Computed values

amorphous SiO2 with 4.1 F per nm², Cl atom (in Cl3MoO; bonded to Mo; one of 3 alike) of reacted MoOCl4 (split into Cl3MoO (on O) and Cl (on Si)), coverage 0.69 per nm² / HSE06 ΔSCF on r2SCAN+rVV10 geometries (remark: not checked against measurements; one small patch, and a learned potential made the glass; the surface is metastable, as it has a lower form; other products may be lower) / chemical shift ΔE<sub>b</sub> of the chlorine 2p3/2 binding energy relative to chlorine bonded to molybdenum in MoOCl<sub>4</sub> vapour: -0.53 eV